Task: estimate the HSE06-D3(BJ)//r2SCAN+rVV10 with a ωB97M-V cluster correction result for the etch step (*Si)SiBr3 + HBr(g) → *SiH + SiBr4(g) (HBr breaking the last Si-Si back bond; once the site has reacted with 2 HBr) on (2×1) Si(100) with one hydrogen atom chemisorbed on each atom of the surface dimers (cell area 1.18 nm²) (remark: not checked against measurements).
Answer: E$_{ads}$ of the reactant (negative if bound) -0.23 eV